Calculated properties

Sr2MnSO6 (space group Fm-3m) / PET-OMat-S (machine-learned potential) (remark: not the ground state) / G_Hill 75.51 GPa / isotropic Young's modulus in the Voigt–Reuss–Hill (VRH) scheme 192.3 GPa / ν_H 0.273 / polycrystalline P-wave velocity 6.854 km s⁻¹ / transverse wave speed c_T in a polycrystalline solid 3.828 km s⁻¹ / Debye temperature from elastic wave velocities 561.4 K
Sr2GeSe3 (space group P-3m1) / DFT (PBEsol) / G_Hill 30.75 GPa / isotropic Young's modulus in the Voigt–Reuss–Hill (VRH) scheme 76.83 GPa / elastic constant C11 88.20 GPa / elastic constant C12 24.58 GPa / elastic constant C13 38.25 GPa
Ta2TiN3 (space group P63/mmc) / PET-MAD-S 1.6 (machine-learned potential) / G_Hill 209.6 GPa / isotropic Young's modulus in the Voigt–Reuss–Hill (VRH) scheme 503.8 GPa / elastic constant C11 508.9 GPa / elastic constant C12 131.4 GPa / elastic constant C13 172.4 GPa / elastic constant C33 573.3 GPa
PdZnF4 (space group I-4) / PET-OMat-S (machine-learned potential) / G_Hill 5.00 GPa / isotropic Young's modulus in the Voigt–Reuss–Hill (VRH) scheme 13.25 GPa / elastic constant C11 42.40 GPa / elastic constant C12 -1.83 GPa / elastic constant C13 13.59 GPa / elastic constant C33 10.88 GPa
Hg2Cd4SeTe5 (space group P3m1) / DFT (PBEsol) / G_Hill 13.25 GPa / isotropic Young's modulus in the Voigt–Reuss–Hill (VRH) scheme 36.00 GPa / elastic constant C11 60.57 GPa / elastic constant C12 35.82 GPa / elastic constant C13 28.83 GPa / elastic constant C33 72.07 GPa
BeMn3Se4 (space group Cm) / SevenNet-0+D3(BJ) (machine-learned potential) (remark: doubtful) / G_Hill 15.64 GPa / isotropic Young's modulus in the Voigt–Reuss–Hill (VRH) scheme 41.43 GPa / highest phonon frequency at q = 0 for the cell used in the calculation 495.1 cm⁻¹ / ν_H 0.325 / polycrystalline P-wave velocity 3.638 km s⁻¹ / transverse wave speed c_T in a polycrystalline solid 1.853 km s⁻¹
CaTi2O5 (space group C2) / rigid-ion Morse (force field) / G_Hill 61.03 GPa / isotropic Young's modulus in the Voigt–Reuss–Hill (VRH) scheme 158.5 GPa / ν_H 0.299 / polycrystalline P-wave velocity 7.667 km s⁻¹ / transverse wave speed c_T in a polycrystalline solid 4.106 km s⁻¹ / Debye temperature from elastic wave velocities 590.2 K
AgZr2Sn (space group I4/mmm) / MACE-MPA-0 (machine-learned potential) / G_Hill 38.77 GPa / isotropic Young's modulus in the Voigt–Reuss–Hill (VRH) scheme 103.7 GPa / elastic constant C11 140.2 GPa / elastic constant C12 78.26 GPa / elastic constant C13 94.62 GPa / elastic constant C33 142.2 GPa
Co2FeAl (space group P4/mmm) / PET-OMat-S (machine-learned potential) / G_Hill 99.04 GPa / isotropic Young's modulus in the Voigt–Reuss–Hill (VRH) scheme 251.6 GPa / elastic constant C11 336.5 GPa / elastic constant C12 72.23 GPa / elastic constant C13 139.3 GPa / elastic constant C33 266.2 GPa
BaLa3Al8 (space group P3m1) / PET-MAD-S 1.6 (machine-learned potential) / G_Hill 31.13 GPa / isotropic Young's modulus in the Voigt–Reuss–Hill (VRH) scheme 77.30 GPa / elastic constant C11 92.05 GPa / elastic constant C12 26.90 GPa / elastic constant C13 35.29 GPa / elastic constant C33 71.06 GPa
Cs2AgI (space group R3m) / MACE-MPA-0 (machine-learned potential) / G_Hill 3.37 GPa / isotropic Young's modulus in the Voigt–Reuss–Hill (VRH) scheme 8.71 GPa / elastic constant C11 9.33 GPa / elastic constant C12 4.01 GPa / elastic constant C13 5.83 GPa / elastic constant C33 15.58 GPa
Mg3HfZr2Ir3Al3 (space group Imm2) / DFT (PBEsol) / G_Hill 65.32 GPa / isotropic Young's modulus in the Voigt–Reuss–Hill (VRH) scheme 171.3 GPa / highest phonon frequency at q = 0 for the cell used in the calculation 366.9 cm⁻¹ / formation energy referenced to the F-43m phases of MgZrIrAl and MgHfIrAl -0.187 meV atom⁻¹ / ν_H 0.311 / polycrystalline P-wave velocity 5.070 km s⁻¹